Simulation summary

gas-phase dissociative ionization e⁻ + SiH3(Me-amd) → SiH2(Me-amd)⁺ + H + 2 e⁻, Me-amd: N,N'-dimethylacetamidinato
functional: B2GP-PLYP-D3(BJ)//ωB97X-D3(BJ)
remark: not checked against measurements
thermochemical threshold at 0 K: 8.12 eV

the gas-phase ion-pair formation e⁻ + Zr(OMe)3(SMe) → Zr(OMe)3⁺ + SMe⁻ + e⁻
functional: B2GP-PLYP-D3(BJ)//ωB97X-D3(BJ)
remark: not checked against measurements
thermochemical threshold at 0 K: 7.80 eV

gas-phase DEA reaction SiF2Br2 + e⁻ → SiF2Br⁻ + Br
functional: r2SCAN-D4//ωB97X-D3(BJ)
remark: not checked against measurements
thermochemical threshold at 0 K: 1.48 eV

gas-phase dissociative ionization e⁻ + SiF(NMe2)3 → SiF(NMe2)2 + NMe2⁺ + 2 e⁻
functional: B2GP-PLYP-D3(BJ)//ωB97X-D3(BJ)
remark: not checked against measurements; a ground state's spin is unsure; the ion is taken intact, though it has a lower isomer
thermochemical threshold at 0 K: 13.13 eV

reaction SiH2(NiPr2)(g) + e⁻ → SiH2⁺(g) + NiPr2(g) + 2e⁻
functional: r2SCAN-D4//ωB97X-D3(BJ)
remark: not checked against measurements
thermochemical threshold at 0 K: 11.89 eV

dissociative ionization of gaseous RuI2(CO)4 by electron impact to give RuI2(CO)3 + CO⁺ + 2 e⁻
functional: r2SCAN-D4//ωB97X-D3(BJ)
remark: not checked against measurements
thermochemical threshold at 0 K: 15.23 eV

gas-phase ion-pair formation e⁻ + iPrNH2 → CH3CHNH2⁺ + CH3⁻ + e⁻, parent molecule: isopropylamine
functional: CCSD(T)//ωB97X-D3(BJ)
remark: not checked against measurements
thermochemical threshold at 0 K: 9.13 eV

electron-attachment-induced cleavage of vapor-phase InOBr into neutral InO and the atomic bromine anion
functional: r2SCAN-D4//ωB97X-D3(BJ)
remark: not checked against measurements
thermochemical threshold at 0 K: -0.44 eV

ion-pair production in the gas phase (e + GeHI → GeH⁺ + I⁻ + e)
functional: CCSD(T)//ωB97X-D3(BJ)
remark: not checked against measurements
thermochemical threshold at 0 K: 7.56 eV

formation of the B(NH2)⁺/NH2⁻ ion pair in electron collisions with free B(NH2)2 molecules
functional: r2SCAN-D4//ωB97X-D3(BJ)
remark: not checked against measurements
thermochemical threshold at 0 K: 12.26 eV

gas-phase dissociative ionization e⁻ + SiCl3(OSiMe3) → SiCl2(OSiMe3)⁺ + Cl + 2 e⁻
functional: PBE0-D3(BJ)//ωB97X-D3(BJ)
remark: not checked against measurements
thermochemical threshold at 0 K: 11.74 eV

gas-phase dissociative ionization e⁻ + GaMe(iPr) → Ga(iPr) + CH3⁺ + 2 e⁻
functional: B2GP-PLYP-D3(BJ)//ωB97X-D3(BJ)
remark: not checked against measurements
thermochemical threshold at 0 K: 11.19 eV

the gas-phase dissociative electron attachment e⁻ + LuF3 → LuF2 + F⁻
functional: CCSD(T)//ωB97X-D3(BJ)
remark: not checked against measurements
thermochemical threshold at 0 K: 3.13 eV

gas-phase electron-impact dissociative ionization RuO2(OH)2 + e⁻ → O⁺ + RuO(OH)2 + 2e⁻
functional: r2SCAN-D4//ωB97X-D3(BJ)
remark: not checked against measurements; a ground state's spin is unsure
thermochemical threshold at 0 K: 18.29 eV

electron-impact cracking of GeH4 gas to GeH3⁺ + H + 2e⁻
functional: CCSD(T)//ωB97X-D3(BJ)
remark: not checked against measurements
thermochemical threshold at 0 K: 11.58 eV

gas-phase dissociative ionization e⁻ + Mo(NtBu)2Me2 → Mo(NtBu)Me2⁺ + NtBu + 2 e⁻
functional: ωB97M-V//ωB97X-D3(BJ)
remark: not checked against measurements
thermochemical threshold at 0 K: 11.32 eV

the gas-phase dissociative electron attachment e⁻ + C2H4 → CH2⁻ + CH2, parent molecule: ethylene
functional: ωB97M-V//ωB97X-D3(BJ)
remark: not checked against measurements
thermochemical threshold at 0 K: 6.80 eV

gas-phase dissociative electron attachment e⁻ + La(vinyl)Cl2 → La(vinyl)Cl⁻ (rearranged) + Cl
functional: PBE0-D3(BJ)//ωB97X-D3(BJ)
remark: not checked against measurements
thermochemical threshold at 0 K: 4.48 eV

gas-phase dissociative ionization e⁻ + AlH(nBu) → AlH⁺ + nBu + 2 e⁻
functional: r2SCAN-D4//ωB97X-D3(BJ)
remark: not checked against measurements
thermochemical threshold at 0 K: 9.92 eV

gas-phase dissociative electron attachment e⁻ + B(NMe2)2 → B(NMe2) + NMe2⁻
functional: PBE0-D3(BJ)//ωB97X-D3(BJ)
remark: not checked against measurements
thermochemical threshold at 0 K: 3.06 eV

the gas-phase ion-pair formation e⁻ + SiFBrI → SiFBr⁺ + I⁻ + e⁻
functional: PBE0-D3(BJ)//ωB97X-D3(BJ)
remark: not checked against measurements
thermochemical threshold at 0 K: 8.30 eV

gas-phase dissociative ionization e⁻ + Hf(EtCp)(NMe2)2 → Hf(NMe2)2 + EtCp⁺ + 2 e⁻
functional: ωB97M-V//ωB97X-D3(BJ)
remark: not checked against measurements; a ground state's spin is unsure
thermochemical threshold at 0 K: 12.10 eV

the gas-phase dissociative ionization e⁻ + MoHF2 → MoF2⁺ + H + 2 e⁻
functional: CCSD(T)//ωB97X-D3(BJ)
remark: not checked against measurements
thermochemical threshold at 0 K: 11.52 eV

the gas-phase dissociative electron attachment e⁻ + ZnH(OH) → Zn(OH) + H⁻
functional: CCSD(T)//ωB97X-D3(BJ)
remark: not checked against measurements
thermochemical threshold at 0 K: 2.77 eV